{"compound": "amorphous In-Ga-Zn-O (In:Ga:Zn = 3:2:1)", "system": "H atom (neighbours Ga at 1.57 Å (which has 3 O), Zn at 1.95 Å (4 O); nearest O at 2.36 and 2.57 Å) at an O vacancy with one H 3.3 Å away (charge 0; as H on metal; the missing O was bonded to 1 Ga and 3 Zn; the metals nearest to the vacant site are Ga at 1.7 Å, In at 1.9 Å, Zn at 2.2 Å, Ga at 3.3 Å and In at 3.8 Å)", "method": "r²SCAN", "remark": "not checked against measurements; a learned potential made the glass; this form is never the stable one in HSE06", "isotropic ¹H hyperfine coupling [MHz]": 7.3, "principal ¹H hyperfine value (smallest in size) [MHz]": 6.0, "principal ¹H hyperfine value (middle in size) [MHz]": 6.3, "principal ¹H hyperfine value (largest in size) [MHz]": 9.7}